With SevenNet-0 (machine-learned potential), we obtain for Al2 Cs1 Ge2 La1 in Pmm2, #25 (+2.4% biaxial strain in the (001) plane) an average volume per atom of 27.9 Å³ per atom.
With GGA-PBEsol, we obtain for B1 Ni6 Sn2 in P-62m, #189 a formation energy of -0.22 eV atom⁻¹.
With LAK, we obtain for Rh in Fm-3m a second-order elastic constant C<sub>44</sub> of 161.6 GPa, a Hill-averaged Poisson ratio of 0.248, a polycrystalline P-wave velocity of 5.840 km s⁻¹, an isotropic aggregate V<sub>S</sub> of 3.381 km s⁻¹ and a θ<sub>D</sub> from the mean sound velocity of 458.2 K. In experiments on Rh (Fm-3m), the C44 is 184 GPa (fcc, 300 K), the Poisson's ratio is 0.26 (fcc, 293 K), the longitudinal speed of sound is 6190 m/s, or 6.19 km/s (fcc, 293 K), the transverse speed of sound is 3470 m/s, or 3.47 km/s and the Debye temperature is 480 K (0 K).
With PET-OMAD-S (machine-learned potential), we obtain for In2 La1 N3 in P-3m1, #164 (remark: without LO-TO splitting) a highest phonon wavenumber at q = 0 (without LO–TO splitting) of 571 cm-1.
With HSE06@PBE, we obtain for ordered Sn<sub>0.5</sub>Ge<sub>0.5</sub>Sb<sub>2</sub>Se<sub>4</sub> in Cm, #8 a computed band-gap energy of 0.38 eV.
Calculations on Co1 Ni3 Si2 in P2<sub>1</sub>/m, #11 with GGA-PBEsol yield a lattice parameter along the a axis of 4.948 angstrom, a cell parameter along the b axis of 3.651 angstrom, a c lattice constant of 7.003 angstrom, a density of 7.644 g/cm³, a mean NN distance of 2.290 angstrom and a ∠(a, c) of the conventional cell of 90.23 °.
Calculations on W2MoTaS8 in P-6m2 with PBE+D3(BJ) yield a density of 7.045 g/cm³, a mean NN distance of 2.420 angstrom, a lattice parameter along the a axis of 3.190 angstrom, a c lattice constant of 24.09 angstrom and a mean distance between the tantalum site and the 6 closest atoms of 2.444 angstrom.
With PET-OMAD-S+D3(BJ) (machine-learned potential), we obtain for wurtzite AlN in P6<sub>3</sub>mc, #186 an isotropic aggregate V<sub>S</sub> of 5.991 km s⁻¹ and a θ<sub>D</sub> from the mean sound velocity of 911.2 K. Measurements on it find a transverse speed of sound of 6.27 km/s (typical polycrystalline ceramic, density 3.23 g/cm3) and a Debye temperature of 1150 K (wurtzite).
With GGA-PBE, we obtain for Sn3Ge7 in Cm a formation energy of 0.05 eV atom⁻¹.
Calculations on Ge1 O2 in I4<sub>1</sub>/amd, #141 with GGA-PBE yield a lowest Γ-point phonon frequency excluding acoustic modes (imaginary reported as negative) of 179.6 cm-1.
Calculations on O4 Sc1 Ta1 in I-4m2, #119 with MACE-MPA-0 (machine-learned potential) (remark: without LO-TO splitting) yield a highest phonon wavenumber at q = 0 (without LO–TO splitting) of 643 cm-1.
Calculations on Ga1 Ni1 O5 Sr2 in Ima2, #46 with PBE+U yield a formation energy of -2.36 eV atom⁻¹.
Calculations on As1 Ga1 In1 N1 in Pmm2, #25 with GGA-PBE yield an average volume per atom of 19.4 Å³ per atom.
With GGA-PBE, we obtain for Au2 In1 in P6<sub>3</sub>/mmc, #194 an average DOS within approximately ±0.2 eV of the Fermi level of 0.246 states/eV per atom.
With GGA-PBE, we obtain for B8 Cr1 Mn1 in C2/m, #12 a mean distance between the manganese site and the 12 closest atoms of 2.152 angstrom.
Calculations on Bi5 Eu2 Pd4 in P2<sub>1</sub>/m, #11 with PBE+U yield a lattice parameter along the a axis of 10.78 angstrom, a cell parameter along the b axis of 4.659 angstrom, a c lattice constant of 11.35 angstrom and a ∠(a, c) of the conventional cell of 99.60 °.
Calculations on ordered In<sub>0.5</sub>Ga<sub>0.5</sub>Se<sub>0.5</sub>Te<sub>0.5</sub> in P-3m1, #164 (+1% biaxial strain in the (0001) plane) with PBE+D3(BJ) yield a lattice parameter along the a axis of 4.085 angstrom, a c lattice constant of 16.58 angstrom, a density of 5.419 g/cm³, a mean NN distance of 2.647 angstrom, a shortest In nearest-neighbour distance of 2.625 angstrom and a longest In bond length in the first coordination shell of 2.810 angstrom.
With LDA, we obtain for Ge2 Sc2 Te5 in P-3m1, #164 (P-3m1 order with 0% unlike pairs) (remark: doubtful: it includes the strain energy of another functional's geometry) an E<sub>rel</sub> (reference: P-3m1 ordering, 29% unlike pairs) of 50.18 meV/atom.
Calculations on Ni3 Pd1 Si4 in Pm, #6 (-1.5% biaxial strain in the (001) plane) with PET-OMat-S (machine-learned potential) yield an average volume per atom of 12.7 Å³ per atom.
With r²SCAN, we obtain for Nb1 O5 Ta1 in C2/m, #12 (-1.2% uniaxial strain along [010]) an average volume per atom of 13.7 Å³ per atom.
With GGA-PBE, we obtain for Ga1 O6 Sc1 Zn3 in R3m, #160 an average volume per atom of 12.3 Å³ per atom.
With GGA-PBE, we obtain for a sheet of GeSc2Te4 a mean NN distance of 2.858 angstrom, a vertical height h between the lowest and highest atoms of 11.05 angstrom, a lattice parameter along the a axis of 4.102 angstrom and a mean distance between the scandium site and the 6 closest atoms of 2.942 angstrom.
Calculations on Au6 Ga1 Sb1 in Pmm2, #25 with GGA-PBEsol yield a formation energy of -0.02 eV atom⁻¹.
With HSE06@PBE, we obtain for O3 Sr1 Zr1 in Imma, #74 a computed band-gap energy of 5.43 eV.